First-principles data

ordered In0.5Ga0.5S in P-3m1, on the lattice of InGaSe2 by LDA (remark: doubtful: the gap is so narrow that the bands may be inverted) -> hole effective mass (harmonic mean over directions) 0.421 m₀